Computed values

Formula & Space group & System & Theory & Adsorption energy ΔE_F calculated with HSE06+D4 [eV] \\
\hline
(0001) rhombohedral zinc zirconate surface & R$\bar{3}$, no. 148 & slab: large & the study of adsorption in HSE06+D4 (starting from r²SCAN's structures) & 2.39 \\
(100) orthorhombic chromium molybdate surface & Pbcn, no. 60 & slab: large & the study of adsorption in HSE06+D4 (starting from r²SCAN's structures) & 1.20 \\